Simulation summary

Zr2CCl2 (P-3m1); r2SCAN+rVV10, from the optical spectrum; plasma frequency of the conduction electrons: 2.82 eV